cubic Cs$_{2}$SrPbF$_{6}$ in Fm-3m; r2SCAN+rVV10 (remark: doubtful: it includes the strain energy of another functional's geometry); mixing enthalpy with respect to Pm-3m CsSrF$_{3}$ and Pm-3m CsPbF$_{3}$ 2.881 meV per atom